We ran GGA-PBEsol on Fe2HfF8 (I-42m) and found that its elastic constant C44 is 20.09 GPa, its largest local magnetic moment (spin contribution) is 3.488 μB, its Voigt-Reuss-Hill Poisson ratio ν_VRH is 0.379, its polycrystalline longitudinal sound velocity is 5.313 km s⁻¹, its v_t (polycrystal) is 2.346 km s⁻¹ and its elastic-constant Debye temperature T_D is 348.0 K.
When zircon-type DyAsO4 is calculated with GGA-PBEsol (remark: doubtful), the minimum atomic pair distance r_min is 1.698 Å.
When a sheet of PbAt2 (P6_3mc) (4 ML) is calculated with DFT-LDA, the VBM depth below vacuum is 5.99 eV.
We ran GGA-PBEsol on a (100) slab of TbNi2Si2 (I4/mmm) (5.9 Å thick film) and found that its electron work function is 4.11 eV.
When a (100) slab of Zr2Ni2Ag (P4/mbm) (10.5 Å thick film) is calculated with GGA-PBEsol (remark: doubtful: the average over energy may be far from the value at the Fermi level itself, and can even change the other way), the density of states N(E) averaged over approximately E_F ± 0.2 eV is 0.741 states/eV per atom.
We ran r²SCAN on a cerium-on-lanthanum substitution in La2Rh2In (P4/mbm) (sublattice concentration 1/12) and found that its lattice parameter a is 7.708 Å, its c-axis lattice parameter is 3.919 Å, its average distance from the impurity site to the 6 nearest atoms is 2.854 Å and its relative change in volume per atom is -0.547 %.
We ran SOGGA on a (001) slab of Zr2PtGe2 (C2/m) (17.4 Å thick film) and found that its electron work function is 3.69 eV.
We ran PBEsol+DMFT on an aluminum-on-iron substitution in FeCo7 (Fm-3m) (sublattice concentration 1/4) and found that its long-time d-shell moment in the paramagnet (maximum over sites) is 2.006 μB and its highest instantaneous on-site magnetic moment of the d electrons is 2.480 μB.
When a neutral tellurium vacancy in CsBiSTe (R3m) (28 atoms per supercell) is calculated with r²SCAN, the average nearest-neighbor outward relaxation at the defect site is -0.228 Å and the maximum displacement of a host atom from its unrelaxed position is 0.540 Å.
When HfP2O6Cl2 (P-3m1) is calculated with SevenNet-0+D3(BJ) (machine-learned potential), the bulk modulus B_0 is 37 GPa.
When a (11-20) slab of α-CTa2 (P-3m1) (7.7 Å thick film) is calculated with GGA-PBEsol, the electron work function is 3.68 eV.
When a neutral hafnium antisite on the niobium site (site 2 of 3) in HfNb6AlC4 (P-6m2) (48 atoms per supercell) is calculated with HSE, the density of states N(E) averaged over approximately E_F ± 0.4 eV is 0.343 states/eV per atom.